* ordered Mg₀.₅Zn₀.₅Sn₃O₄, freestanding sheet: MACE-MPA-0 (machine-learned potential) (remark: doubtful: the cell and its end members may not have kept one structure) alloy formation energy referenced to the corresponding MgSn₃O₄ and ZnSn₃O₄ sheets 0.075 meV/atom